DFT results

crystal & space group & case & theory & result \\
\hline
Ta$_{3}$W$_{2}$Mo & P4/mmm & - & r2SCAN & lattice parameter a 3.226 Å; unit cell dimension c 9.683 Å; crystallographic density D$_{x}$ 16.58 g cm⁻³; average nearest-neighbor distance ⟨d$_{NN}$⟩ 2.792 Å; smallest interatomic separation 2.788 Å \\
AuCu & Pm$\bar{3}$m & - & r2SCAN & lattice parameter a 3.073 Å \\
NbVO$_{5}$ & Pnma & bromine substitutional on oxygen (site 3 of 4), 1 out of 20 & r2SCAN & lattice parameter a 12.13 Å; unit cell dimension b 5.554 Å; unit cell dimension c 7.039 Å; avg. dopant–NN distance 2.318 Å; change in average atomic volume 2.605 % \\
V$_{2}$Ir$_{3}$Zn & P4/mmm & copper substitutional on zinc, 1 out of 4 & r2SCAN & lattice parameter a 2.791 Å; unit cell dimension c 10.49 Å; ⟨d⟩ from the doped site to its 12 NNs 2.706 Å; change in average atomic volume -0.299 % \\